With r2SCAN ΔSCF on r2SCAN+rVV10 geometries, we obtain for a surface Hf atom (bonded to 6 O, and to Cl of the adsorbate; 1.8 Å below the adsorbate-free surface's top heavy atom; one of 2 alike) beside intact adsorbed InCl3 on hydroxyl-covered monoclinic HfO2(-111) with OH densities of 2.3 nm⁻² (terminal) and 2.3 nm⁻² (bridging) (adsorbate coverage of 0.76 per nm²) (remark: its lab check passed, but had no case like this; its calibration, in a metal, may not carry over; less sure for a transition metal in a compound) a Hf 4f7/2 binding energy (referenced to the vacuum level of the adsorbate-free surface, calibrated to one measured line) of 21.43 eV.